First-principles data

rhodium aluminide (RhAl) in Pm-3m, 1/2[1-11](110) slip, 2% biaxial tensile strain in the plane | PBEsol on r²SCAN geometries (remark: not checked against measurements) | generalised stacking fault energy at complete slip, with relaxation restricted to the normal direction 1403 mJ/m²